## polar orthorhombic (Pca21) ZrO2 with Sn on 6.25% of the cation sites, (001) film at +2% biaxial strain, one quasi-random Zr30Sn2O64 cell
r2SCAN+rVV10 results
remark: not checked against measurements
a-axis lattice parameter: 5.381 Å
b: 5.158 Å
lattice constant c: 5.035 Å

## ZnEt2 adsorbed on β-Si3N4(0001) with 6.0 Cl and 6.0 NH per nm², coverage 0.67 per nm², reacted: split into ZnC2H5Cl (with Cl from the surface, unbound) and C2H5 (on Si), 1 Zn-C bond opened
HSE06-D3//r2SCAN+rVV10 results
remark: not checked against measurements; other products may be lower
E_ads for reactive adsorption from the gas phase (negative if exothermic): -1.23 eV